Fe3Ba3N5 (P-1) by r²SCAN → C24 1.9 GPa, C25 -2.6 GPa, C26 8.7 GPa, C34 2.0 GPa, C35 -11.0 GPa, C36 9.7 GPa
HfMn3Li4S8 (R-3m) by r²SCAN → atomic volume 17.0 Å^3/atom